First-principles data

P6/mmm YGa2(11-20) on Pnma BaCl2(001)
functional: r²SCAN+rVV10
remark: this method failed a lab check: work of separation
separation work: 0.596 J m-2

RbSmS2(0001) covered by TiN(100)
functional: r²SCAN+rVV10
remark: this method failed a lab check: work of separation
separation work: 0.215 J m-2

Re/InGaAs2(001) metal-semiconductor junction
functional: r2SCAN meta-GGA
energy per unit interface area: 1.40 J m-2

VGe2 on SiGe(001)
functional: r2SCAN meta-GGA
energy per unit interface area: 1.11 J m-2

Li4Hg3Sb (lithium mercury antimonide) (I4/mmm)
functional: r²SCAN+rVV10
magnetic moment: 0.00 μB/atom

CaZnF4(112)/YF3(101) heterojunction
functional: r²SCAN+rVV10 with HSE06 band edges
valence band step from YF3 to CaZnF4: 1.02 eV
conduction band step from YF3 to CaZnF4: -1.47 eV

MnAs(10-10) deposited on Sm2O2S(01-11)
functional: r²SCAN+rVV10 with HSE06 band edges
remark: this method failed a lab check: a barrier's change between two metals on one substrate; 4f levels left out
Schottky barrier Φn: 1.87 eV
Schottky barrier Φp: 2.06 eV

CaMoO4(001) covered by AlGaN2(100) [wurtzite (11-20)]
functional: r²SCAN+rVV10
separation work: 2.27 J m-2
closest atomic contact across the interface: 1.83 Å
dipole-induced potential shift at the interface: 0.132 eV

Pnma TiSi(210) on Cmc21 Si2N2O(110)
functional: r²SCAN+rVV10 with HSE06 band edges
remark: this method failed a lab check: a barrier's change between two metals on one substrate
Schottky barrier Φn: 3.80 eV
Schottky barrier Φp: 2.85 eV

Ta5B6(010) covered by Pt(110), fit 3
functional: r²SCAN+rVV10
closest atomic contact across the interface: 1.95 Å

InGaZnO4(11-20) covered by Mo2C(010)
functional: r²SCAN+rVV10
remark: this method failed a lab check: work of separation
separation work: 2.49 J m-2

Pm-3m MgPd(111) on R-3m Sb(0001)
functional: r²SCAN+rVV10
separation work: 1.76 J m-2
closest atomic contact across the interface: 2.74 Å
ΔΦ (MgPd relative to Sb): 0.188 eV